crystal & symmetry & system & theory & remark & result \\
\hline
trigonal VMoP$_2$ (10$\bar{1}$0) & P$\bar{3}$m1 & 8.1 Å slab & PBEsol+DMFT & - & highest long-lived on-site d-electron moment in the paramagnetic (PM) phase 0.550 Bohr magnetons; maximum instantaneous local moment of a d shell 1.953 Bohr magnetons; QP mass enhancement 1.349 \\
orthorhombic Mg$_2$ZnO$_3$ & Cmmm & neutral oxygen monovacancy (site 2 of 4), 48-atom supercell, referenced to the pure elements & SOGGA & doubtful: it includes the strain energy of another functional's geometry & formation energy 5.5 eV \\
tetragonal Ti$_2$TaFe (110) & P4/mmm & 12.6 Å slab & HSE06 & - & density of states within about 0.2 eV of the Fermi energy 0.550 states/eV per atom \\
orthorhombic In$_3$Al$_2$PAs$_4$ & Imm2 & selenium-for-arsenic substitution (site 4 of 4), site fraction 1/20 & HSE06 & - & calculated width of the largest electronic gap close to E$_F$ 1.240 eV; calculated energy gap between occupied and unoccupied states 0.000 eV \\
monoclinic K$_2$CdSbH (100) & P2$_1$/m & 14.1 Å slab & r²SCAN & - & ionisation energy 2.0 eV \\
VCoSi & Pnma & (001) surface, 10.1 Å film & optPBE-vdW & - & WF 4.5 eV \\
tetragonal CaSc$_4$Ni$_5$ (101) & P4/mmm & 12.4 Å slab & BEEF-vdW & - & density of states within about 0.2 eV of the Fermi energy 0.744 states/eV per atom \\
Mg5La4Y & P4/mmm & - & PBEsol & without LO-TO splitting & highest-frequency Γ mode without LO–TO splitting 214 cm⁻¹ \\
LiLuTe2 & R-3m & - & r²SCAN & - & hole conductivity effective mass (directional harmonic mean) 0.343 m_0 \\
orthorhombic HfSnGe$_2$O$_8$ & Cmmm & nitrogen-for-oxygen substitution (next to 2 Ge and 1 Hf), site fraction 1/32 & HSE06 & - & calculated width of the largest electronic gap close to E$_F$ 3.315 eV; calculated energy gap between occupied and unoccupied states 3.315 eV; net μ$_{spin}$ per cell 1 Bohr magnetons; largest local spin magnetic moment μ$_{spin}$ 0.739 Bohr magnetons \\
cubic Cs$_2$MnI$_6$ & Fm$\bar{3}$m & - & r²SCAN & - & C$_{11}$ 12.57 GPa; C$_{12}$ 10.13 GPa; C$_{44}$ 7.35 GPa; largest local spin magnetic moment μ$_{spin}$ 3.714 Bohr magnetons \\
rhombohedral TlO$_3$Cl (11$\bar{2}$0) & R3m & 8.9 Å slab & r²SCAN & - & γ$_{surf}$ 0.2 J m-2 \\
tetragonal MnNi$_6$Zn & P4/mmm & neutral nickel monovacancy (site 1 of 2), supercell size: 32 atoms & r2SCAN+rVV10 & - & density of states within about 0.4 eV of the Fermi energy 0.739 states/eV per atom; spin polarization near the Fermi level -43.73 %; net μ$_{spin}$ per cell 26.36 Bohr magnetons; largest local spin magnetic moment μ$_{spin}$ 3.629 Bohr magnetons \\
rhombohedral Ta$_3$Nb$_4$Co$_6$ & R$\bar{3}$m & - & PBEsol & - & calculated energy band gap 0.0 eV \\
HfS2 & R-3m & sheet, 2 layers & optB88-vdW & - & average electron effective mass 0.41 m_0 \\
hexagonal MgFe$_2$ (10$\bar{1}$0) & P6$_3$/mmc & 8.3 Å slab & WC & - & WF 3.5 eV \\